{"formula": "beta-Si3N4", "sg": "P63/m", "case": "vacancy of N next to interstitial H, on the N site with 3 Si neighbours at a mean 1.73 Å, net spin 0 μB at charge +2 and 1 μB at charge +1", "xc": "HISS", "remark": "one charge is never the lowest (negative U); one vibration describes it poorly; such barriers missed their lab check, and real ones can be far lower", "ΔEb for hole capture, q = +1 (classical, from potential energy curves along the configuration coordinate) [eV]": 0.58, "Marcus barrier for hole capture in charge state +1 [eV]": 0.21}
{"formula": "gaseous AsH(NEt2)2", "case": "name: bis(diethylamino)arsine", "xc": "ωB97X-D3(BJ)", "Hirshfeld charge of the arsenic atom [e]": 0.24, "Hirshfeld charge q of the H atom bonded only to the central As [e]": -0.03, "Hirshfeld charge on each diethylamido ligand [e]": -0.11}
{"formula": "IrSi", "sg": "Pnma", "case": "Mg on Si's site", "xc": "RPBE on r²SCAN geometries", "remark": "not checked against measurements", "dissolution energy of Mg with elemental bulk Mg and Si as reference states [eV]": 1.49}
{"formula": "hydroxyl-covered monoclinic HfO2(-111) with OH densities of 2.3 nm⁻² (terminal) and 2.3 nm⁻² (bridging)", "case": "surface O atom (bonded to Hf, and to Ti of the adsorbate; accepting an H bond from O; level with the adsorbate-free surface's top heavy atom) beside the adsorbed product of the step O-Ti(OiPr)3* + H2O → O-Ti(OH)(OiPr)2* + iPrOH (earlier: Ti(OiPr)4 binds at O-H and loses OiPr as iPrOH), surface concentration Γ = 0.76 nm⁻²", "xc": "HSE06 ΔSCF on r²SCAN+rVV10 geometries", "remark": "its lab check passed, but had no case like this; the product may have lower forms", "O 1s binding energy (referenced to the vacuum level of the adsorbate-free surface, calibrated to one measured line) [eV]": 535.18, "O 1s CLS relative to the substrate component [eV]": -0.01}
{"formula": "reaction HF + Si(NH2)3(OSi(OH)3) → Si(OH)(NH2)3 + SiF(OH)3 in aqueous solution", "case": "1 M undissociated species in pure water, implicit solvent only", "xc": "PBE0-D3(BJ)/SMD//B3LYP-D4", "remark": "checked against only a few measurements; the continuum hydrates HF too weakly", "change in Gibbs energy on reaction at 25 °C [kJ/mol]": -23.2}
{"formula": "SiH(CH3)2-H in water", "case": "prior to attack on the bond marked by the dash", "xc": "ωB97M-V/SMD//B3LYP-D4", "Si–H(leaving group) Wiberg bond index": 0.93, "central Si atomic charge (IAO) [e]": 1.04, "leaving-hydrogen IAO charge [e]": -0.18, "E_HOMO [eV]": -10.871, "LUMO energy (may be a diffuse state) [eV]": 1.347}
{"formula": "4H-SiC", "case": "Ga incorporated on the Si sublattice paired with the C vacancy, lowest formation energy configuration for each q", "xc": "HSE06", "remark": "not checked against measurements", "thermodynamic transition level ε(+1/0) relative to the valence band maximum at a hydrostatic volumetric strain of -1.5% [eV]": 2.096, "thermodynamic transition level ε(+1/0) relative to the valence band maximum at a hydrostatic volumetric strain of +1.5% [eV]": 2.101, "(+1/0) charge transition level above the VBM at -2% biaxial strain in the (001) plane [eV]": 1.817, "(+1/0) charge transition level above the VBM at +2% biaxial strain in the (001) plane [eV]": 2.161, "ε(+1/0) − E_VBM for the lowest-energy orientation under [100] uniaxial stress at -1% strain [eV]": 1.980, "ε(+1/0) − E_VBM for the lowest-energy orientation under [100] uniaxial stress at +1% strain [eV]": 2.099}
{"formula": "Si", "case": "substitutional S, charge +1, spin 1/2, about Td symmetry, nucleus: Si with 4 Si at 2.35 to 2.36 Å, 3.86 Å from the atom with the most spin, mean of 12 alike", "xc": "HSE06", "remark": "the isotropic part lacks core polarization", "weakest principal silicon-29 hyperfine coupling [MHz]": -3.22, "²⁹Si principal hyperfine coupling constant (intermediate in magnitude) [MHz]": -3.44, "silicon-29 hyperfine interaction along the principal axis of strongest coupling [MHz]": -4.62}
{"formula": "Ru", "sg": "P6_3/mmc", "case": "substrate-free layer, 0.68 nm thick, parallel to the (11-20) plane, slab of 5 atomic layers, ordered H adlayer (5 atoms/nm²) on the top surface", "xc": "PBEsol on rescaled r²SCAN geometries", "remark": "functionals differ widely on its moments", "maximum atomic magnetic moment [μ_B]": 0.08, "minimum atomic magnetic moment m_min (negative when opposite to the largest moment) [μ_B]": -0.06, "signed sum of atomic magnetic moments in the 11-atom cell [μ_B]": 0.04}
{"formula": "bare AlN(10-10) surface", "case": "ordered monolayer of the carboxylic acid C3H6O2 (R-COOH → RCOO* + H*, R = ethyl, H* on a surface anion), areal density 4.32 nm⁻², 2-molecule supercell", "xc": "optB88-vdW on rev-vdW-DF2 geometries", "remark": "this kind of calculation missed its lab check; such changes were mostly too negative", "work function shift relative to the uncoated surface, from the vacuum potential step in the absence of band bending [eV]": -0.89}
{"formula": "amorphous In-Ga-Zn oxide (In:Ga:Zn = 1:2:1)", "case": "O atom (bonded to 1 In and 2 Ga; 3.61 Å from the defect) at interstitial H (charge +1; as a hydroxyl; nearest metals Ga at 2.4 Å, Ga at 2.8 Å, Ga at 2.8 Å, Zn at 2.8 Å and Ga at 2.9 Å)", "xc": "r2SCAN", "remark": "such values missed their lab check; a learned potential made the glass; includes a lasting rearrangement of the glass", "oxygen-17 quadrupolar coupling C_Q [MHz]": 5.81, "asymmetry parameter η of the electric field gradient tensor": 0.52}
{"formula": "amorphous indium gallium zinc oxide with an atomic ratio of In:Ga:Zn = 2:3:1", "case": "O atom (neighbours Ga at 1.83 Å (which has 4 O), Ga at 1.99 Å (5 O), In at 2.18 Å (6 O)), defect-free, melt-quenched sample 7, broadened by 1 eV, energy scale aligned to the experimental peak of ZnO", "xc": "LAK with a full core hole on r²SCAN geometries", "remark": "not checked against measurements; a learned potential made the glass", "O K-edge XAS peak cross-section (1st of 4 peaks) [Mb]": 0.84, "oxygen K-edge photoabsorption cross section at peak 2 of 4 [Mb]": 0.82, "peak absorption cross section σ_peak at the oxygen K edge (3rd peak out of 4) [Mb]": 0.85, "σ_abs at the 4th of 4 O K-edge maxima [Mb]": 0.38}
{"formula": "Ge-O bond breaking in the cluster Ge(GeH3)(OH)2-OGeH3, modelling the native oxide of germanium, by HF in aqueous solution", "case": "3 additional explicit water molecules, 1 M etchant, associative mechanism", "xc": "ωB97M-V/C-PCM//B3LYP-D4", "remark": "this method missed its lab check; in ωB97M-V/SMD it lies below a neighboring minimum, so is no barrier from that side", "ΔG‡ of TS2 (2 H transfers) measured from the separated reactants at 25 °C [kJ/mol]": 42.5, "G(TS3, H transfer) − G(isolated reactants) at 25 °C [kJ/mol]": 37.2}
{"formula": "ZnO", "case": "Si incorporated on the Zn sublattice paired with the Zn vacancy, charge 0, C1 symmetry, local vibrational mode: the 3rd highest of 5 found about its light atoms", "xc": "r2SCAN", "remark": "further local modes may be missing", "fraction of the mode's kinetic energy localized on the defect's Si atom": 0.43, "KE(O)/KE(mode) for O at 1.67 Å from defect Si (higher ratio of 2 such atoms)": 0.28, "KE(O)/KE(mode) for O at 1.67 Å from defect Si (lower ratio of 2 such atoms)": 0.24, "inclination to the c axis of the motion of the silicon atom in the defect [degrees]": 45}
{"formula": "polar o-ZrO2 with 12.5% of the cations replaced by Ho and 3.12% of the O sites left vacant as compensation", "case": "unstressed, disorder represented by a single Zr28Ho4O62 quasirandom cell", "xc": "r²SCAN+rVV10", "remark": "not checked against measurements; a more distorted form of the stress-free polar phase is lower", "K_VRH [GPa]": 208, "shear modulus (Voigt–Reuss–Hill average) [GPa]": 91}
{"formula": "Mg-doped Σ9 (114)[1-10] symmetric tilt grain boundary of fcc Cu", "case": "solute on a boundary-plane Cu site, areal density one per 1.08 nm²", "xc": "r2SCAN", "remark": "this method missed its lab check", "ΔE_seg (bulk Cu substitutional reference, negative = exothermic segregation) [eV]": 0.00}
{"formula": "ZrCl4 on the bare TaC(100) surface", "case": "adsorbed as the whole molecule, 0.78 per square nanometre", "xc": "vdW-DF2", "remark": "the same calculation in r2SCAN+rVV10 missed its lab check", "E_slab+ads − E_slab − E_ads,free [eV]": -2.92}
{"formula": "α-cristobalite SiO2(101) with 4.9 F per nm²", "case": "ligand transfer F* + WCl6 → Cl* + WFCl5, which hands Cl to a top Si atom (originally bonded to 3 O and 1 F), 1.63 nm² cell", "xc": "transition-state theory on ωB97M-V//r²SCAN+rVV10", "remark": "r2SCAN+rVV10 missed its lab check on barriers", "lg(r/s⁻¹) per free surface site at 150 °C, starting from the gas at a pressure of 1 Torr": -15.8, "lg(r/s⁻¹) per free surface site at 250 °C, starting from the gas at a pressure of 1 Torr": -12.8, "lg(r/s⁻¹) per free surface site at 350 °C, starting from the gas at a pressure of 1 Torr": -10.7, "log10 of the rate constant (s⁻¹) from the adsorbed state at 150 °C": -8.9, "log10 of the rate constant (s⁻¹) from the adsorbed state at 250 °C": -5.0, "log10 of the rate constant (s⁻¹) from the adsorbed state at 350 °C": -2.4}
{"formula": "clean Ti(0001) single-crystal surface", "case": "ordered monolayer of the thiol C12H26S (R-SH → RS* + ½ H2, R = dodecyl), areal density 5.39 nm⁻², 2-molecule supercell", "xc": "optB88-vdW on rev-vdW-DF2 geometries", "remark": "not checked against measurements; r2SCAN+rVV10's magnetism here may be an artefact; noisy by about 0.05 eV", "work function Φ of the uncoated substrate [eV]": 4.58}
{"formula": "silicon nitride wet-etch step in which water, aided by HF, cleaves the Si-N bond of the model cluster Si(NH2)2(OH)-NHSiH3 in aqueous solution", "case": "3 additional explicit water molecules, 1 M etchant, associative mechanism", "xc": "r²SCAN-D4/SMD//B3LYP-D4", "remark": "this method missed its lab check; probably overstates the barrier, as another protonated group would leave first; ωB97M-V's Si-N barriers are far below those from measured etch rates", "effective activation Gibbs energy at 25 °C (maximum rise above the lowest preceding minimum, reactants and off-path minima included) [kJ/mol]": 61.9, "log10 of the Eyring rate constant per bond (s⁻¹) at 25 °C and 1 M etchant": 1.9}
{"formula": "nitrided SiO2 on the (0001) and (000-1) faces of 4H-SiC", "case": "O atom (bonded to 3 Si at 1.76 to 1.79 Å; 4.5 Å from the defect's centre; 5.4 Å into the amorphous SiO2 from the interface at the Si face (0001) of 4H-SiC) at an O vacancy (charge +2; 2.3 Å into the amorphous SiO2 from the interface at the C face (000-1) of 4H-SiC) in a stack", "xc": "HSE06 ΔSCF", "remark": "atoms' shifts narrowly missed their lab check; one small model of the interface; not converged with the cell's size", "oxygen 1s binding energy minus its average over the interior of the amorphous SiO2 lacking the defect [eV]": 3.39}
{"formula": "bare hex-La2O3(0001)", "case": "etch step *OH + *OH → *O + H2O(g) (H2O forming from OH and a neighbouring OH; once the site has reacted with 2 HBr), supercell cross-section 1.20 nm²", "xc": "rev-vdW-DF2//r²SCAN+rVV10", "remark": "not checked against measurements; a higher saddle may lie on the way; includes a rearrangement after desorption; the initial surface may have a lower form", "overall reaction barrier, taken as the greatest climb from any state to a later one on the energy profile including desorption [eV]": 1.42}
{"formula": "gaseous GeCl3NHC(CH3)3", "xc": "ωB97X-D3(BJ)", "permanent dipole moment [D]": 3.17}
{"formula": "aqueous-phase oxidation of the germanium–silicon bond in GeH(SiH3)(OH)-SiH3 (a model cluster for SiGe) using H2O2 as the oxidant along with NH3", "case": "3 additional explicit water molecules, 1 M preassociated etchant, stepwise oxidation", "xc": "r²SCAN-D4/SMD//B3LYP-D4", "remark": "this method missed its lab check; the change with temperature is unreliable; ωB97M-V's barriers for Ge and SiGe are far above those from measured etch rates", "lg(k/s⁻¹) per bond from Eyring theory at 80 °C and c(preassociated etchant) = 1 mol/L": 4.5}
{"formula": "Si–N bond cleavage in Si(CH3)(NH2)2-NHSiH3 (SiCN cluster model) by HF with H3PO4 in aqueous solution", "case": "3 additional explicit water molecules, 1 M preassociated etchant, alternative associative pathway, not the lowest path found", "xc": "r²SCAN-D4/SMD//B3LYP-D4", "remark": "this method missed its lab check; ωB97M-V's Si-N barriers are far below those from measured etch rates", "Gibbs free energy barrier at 25 °C (largest rise from the reactants or any preceding minimum) [kJ/mol]": 45.5}
{"formula": "Al7InN8", "sg": "Cm", "case": "Re incorporated on the Al sublattice, ordered alloy, 4b site with 4 N nearest neighbors at an average distance of 1.90 Å, chemical potentials set to those of the pure elements", "xc": "rev-vdW-DF2 with HSE06 band edges", "remark": "not checked against measurements", "midgap formation energy [eV]": 6.07, "most stable charge state with the Fermi level at midgap [e]": 1}
{"formula": "the reaction MoO2Cl2* → MoO2Cl* + Cl* on Si-terminated tetragonal MoSi2(112) precovered with 4.0 N(CH3)2 per nm²", "case": "1.24 nm² cell", "xc": "r²SCAN+rVV10//rev-vdW-DF2", "remark": "the same calculation in rev-vdW-DF2 missed its lab check on clean surfaces' barriers; the surface itself rearranges; it may split as it lands; the saddle has no imaginary mode on a rigid slab", "forward activation barrier from the adsorbed reactant [eV]": 0.25}
{"formula": "rutile SnO2", "sg": "P4_2/mnm", "case": "In incorporated on the Sn sublattice paired with In incorporated on the Sn sublattice, charge -1, spin 1/2, about Cs symmetry, nucleus: O with 1 Sn at 2.12 Å and 2 In at 2.21 to 2.25 Å, with the most spin", "xc": "HSE06", "¹⁷O principal hyperfine coupling constant (smallest in magnitude) [MHz]": 81.8, "¹⁷O HFC principal value Aii (second largest in magnitude) [MHz]": 83.2, "oxygen-17 hyperfine interaction tensor eigenvalue farthest from zero [MHz]": -315, "core spin-polarisation contribution to A_iso(¹⁷O) [MHz]": 114}
{"formula": "wet-etch step in which HF and H3O⁺ in water jointly break the Si-O bond of the SiGe cluster model Si(GeH3)3-OH", "case": "associative reaction path, 1 M etchant as a preformed complex, 3 added explicit waters", "xc": "r²SCAN-D4/SMD//B3LYP-D4", "remark": "this method missed its lab check; rough, as its top isn't a saddle", "Gibbs free energy barrier at 25 °C (largest rise from the reactants or any preceding minimum) [kJ/mol]": 54.6, "lg(k/s⁻¹) per bond from Eyring theory at 25 °C and c(preassociated etchant) = 1 mol/L": 3.2}
{"formula": "third transition state in the aqueous cleavage of the In-O bond of In(OH)2(H2O)-OSi(OH)3 (a cluster model of a silicate of In) by HCl", "case": "3 further explicit waters, etchant at 1 mol/L, its parts already together, a path on which the metal first binds the new group; at this point: In-O breaks", "xc": "ωB97M-V/SMD//B3LYP-D4", "In–O(leaving group) Wiberg bond index": 0.09, "central In atomic charge (IAO) [e]": 1.46, "leaving-oxygen IAO charge [e]": -0.90}
{"formula": "(V_O + N) near the interface of amorphous SiO2 with overlying monoclinic HfO2(001)", "case": "2.5 Å from interface 1, on the monoclinic HfO2 side", "xc": "HSE06", "remark": "one site in one model", "net spin moment, q = -1 [μ_B]": 0.00, "nearest-neighbour distance of the N atom (N–Hf), q = -1 [Å]": 2.021, "net atomic charge on the N atom from IAO population analysis, charge state -1 [e]": -0.92}
{"formula": "amorphous indium gallium zinc oxide with an atomic ratio of In:Ga:Zn = 1:3:6", "case": "In atom (bonded to 6 O at 2.07 to 2.36 Å), pristine structure from quench run 7", "xc": "LAK on r²SCAN geometries", "remark": "such values missed their lab check, which had only other elements; a learned potential made the glass; the sign means little, as η is near 1", "¹¹⁵In NQCC (C_Q) [MHz]": -233}